DFT results

1. Zn3MgO4 (No. 6), biaxial ε_∥ = +0.75%, (010) plane: PBEsol+D3 hole effective mass m_h* harmonically averaged over directions 0.630 m0
2. AsCl3 (No. 148), under an applied pressure of 1 GPa: DFT (LDA) (remark: doubtful: it relaxed to a cell whose proportions differ from the given one's by over 8%) atomic volume 23.5 Å³/atom
3. NaBiF4 (R-3m): DFT (LDA) lattice parameter along the a axis 4.006 angstrom, unit cell dimension c 18.21 angstrom, D_calc 6.064 g/cm³, average nearest-neighbor distance 2.308 angstrom
4. AlGa4BN6 (No. 8): DFT-PBEsol hole effective mass m_h* harmonically averaged over directions 0.566 m0
5. HfNI, two-dimensional crystal, biaxial strain ε_∥ = -2%: DFT-PBEsol E(ε) − E(0) 13.77 meV atom⁻¹, mean in-plane stress (σ_xx + σ_yy)/2 (negative in compression) -5.727 N/m
6. tetragonal BiOCl (P4/nmm): GW (G₀W₀@PBE) calculated energy gap 3.60 eV [expt.: band gap 3.4 eV (matlockite (PbFCl type), approximate)]
7. GeSi2N4 (No. 11), biaxial ε_∥ = -1%, (001) plane: vdW-DF (remark: doubtful) CBM effective mass 0.57 m0
8. Ti2VS2Se4 (P3m1), +1.5% uniaxial strain along [1-100]: PBE+D3(BJ) lattice parameter along the a axis 3.427 angstrom, unit cell dimension c 17.19 angstrom, D_calc 5.044 g/cm³, average nearest-neighbor distance 2.463 angstrom, minimum first-shell distance around Ti 2.397 angstrom, distance from Ti to its farthest first-shell neighbor 2.555 angstrom